[r²SCAN] monoclinic strontium scandium oxide (Sr2Sc2O5) [C2/m]: enthalpy of formation = -3.42 eV atom⁻¹
[r²SCAN] perovskite samarium manganite: enthalpy of formation = -3.00 eV atom⁻¹